Calculated properties

Crystal & Space group & Case & Functional & Remark & Result \\
\hline
CaAlF$_{6}$ & Fm$\bar{3}$m & neutral vacant aluminum site, 32-atom cell, μ$_{i}$ = μ$_{i}$(pure element) & SevenNet-0 (machine-learned potential) & doubtful: the cell isn't fully relaxed & defect formation energy 18.17 eV \\
Ti$_{4}$Ni$_{7}$Ge$_{6}$ & Im$\bar{3}$m & - & r2SCAN & - & DOS near E$_{F}$ (about ±0.4 eV) 0.871 states/eV per atom \\